DFT results

RbTlIn2Cl4 (P2/m); r²SCAN; isotropic shear modulus μ (Hill approximation): 6.10 GPa; VRH Young's modulus: 16.67 GPa; ν_H: 0.366; longitudinal acoustic velocity (polycrystalline average): 2.662 km s⁻¹; v_t (polycrystal): 1.222 km s⁻¹
mercury(II) sulfide (R3m, #160); PET-OMat-S (machine-learned potential); isotropic shear modulus μ (Hill approximation): 16.25 GPa; VRH Young's modulus: 43.87 GPa; single-crystal elastic constant C11: 71.95 GPa; single-crystal elastic constant C12: 40.23 GPa; single-crystal elastic constant C13: 32.93 GPa; single-crystal elastic constant C33: 82.81 GPa